{"compound": "TlMgScCl6", "space_group": "P312", "method": "r2SCAN+SOC", "remark": "doubtful", "electron effective mass [m0]": 2.48}